Computed values

[GLLB-SC] ZnGePAs [#24], -1% uniaxial strain along [010]: computed Eg (direct) = 1.074 eV